crystal & system & theory & remark & E$_{TS}$(covered) − E$_{TS}$(clean), both relative to the gas phase [eV] \\
\hline
elementary step HCOOH* → COOH* + H* on Ru(0001) precovered with 1.9 cyclopentadienyl groups per nm² & in-plane cell area 1.59 nm² & rev-vdW-DF2 & this method missed its lab check on clean surfaces' barriers; the clean surface's cell may differ in width & 0.04 \\
the reaction Rh(CH2CHCH2)3* → Rh(CH2CHCH2)2(CH2CHCH)* + H* on Rh(211) precovered with 7.9 O per nm² & 1.78 nm² cell & RPBE//rev-vdW-DF2 & it binds differently on the clean surface & 2.37 \\
reaction Ru(acac)2(CO)2* → Ru(acac)(CO)2* + acac* on Al-terminated RuAl(100) precovered with 4.3 C2H5 per nm² & 1.61 nm² cell, acac: acetylacetonate & RPBE//rev-vdW-DF2 & the clean surface was searched harder than the layer; only an estimate, as no saddle converged; it binds differently on the clean surface; the top lies below the separated reactants or products & 2.82 \\
the reaction Co(CO)4* → Co(CO)3* + CO* on Co/Si-terminated CoSi(100) precovered with 12.8 H per nm² & 1.17 nm² cell & RPBE//rev-vdW-DF2 & the clean surface's value is doubtful; further bonds break past the saddle & 1.96 \\
Co(CH$_2$CHCH$_2$)(CO)$_3$* dissociation into Co(CH$_2$CHCH)(CO)$_3$* and H* on Si-terminated CoSi$_2$(111) with 8.1 preadsorbed Cl atoms per nm² & in-plane cell area 1.49 nm² & optB88-vdW//rev-vdW-DF2 & the same calculation in rev-vdW-DF2 missed its lab check on clean surfaces' barriers; the barrier may be too high, as the path starts above the reactants' lowest state; the layer rearranges into a higher form than its reference, and a lower one may exist; it binds differently on the clean surface & 1.87 \\
reaction Ir(EtCp)(chd)* + O* → Ir(cyclo[C(CHCH3)CHCHCHCH])(chd)* + OH* on Ir(111) precovered with 5.0 O per nm² & 1.61 nm² cell, chd: 1,3-cyclohexadiene & rev-vdW-DF2 & this method missed its lab check on clean surfaces' barriers; the clean surface's cell may differ in width & 0.15 \\
the reaction Al(N(CH3)2)3* → Al(N(CH3)2)2* + N(CH3)2* on Al-terminated θ-CuAl2(001) precovered with 2.2 dmap per nm² & 1.83 nm² cell, dmap: 1-dimethylamino-2-propoxide & RPBE//rev-vdW-DF2 & the surface itself rearranges; the layer rearranges into a higher form than its reference, and a lower one may exist & 2.94 \\